Calculated properties

According to DFT-LDA, Fe3CrNb2 (space group #194) has a magnetization M of 0.20 μ_B/atom.

According to DFT-LDA, BaInVF6 (space group P3m1) (spins parallel) has a magnetization M of 0.22 μ_B/atom.

According to optB88-vdW+SOC, InPt6Co (space group #123) (+1% (001) biaxial strain) (remark: not the ground state) has a magnetization M of 0.35 μ_B/atom.

According to rVV10+SOC, iron oxychloride (space group #13) has a magnetization M of 0.00 μ_B/atom.

According to PBEsol+SOC, CrGaB2O6 (space group R-3) (spins parallel) has a magnetization M of 0.30 μ_B/atom.

At the DFT (PBEsol) level, Cu2MnSc (space group #123) shows a magnetization M of 0.54 μ_B/atom.

At the DFT (PBEsol) level, Pt4NiAg (space group P4/mmm) (spins ferromagnetic) shows a magnetization M of 0.23 μ_B/atom.

According to PBEsol+SOC, Sn2PtCo2Pd (space group #156) has a magnetization M of 0.32 μ_B/atom.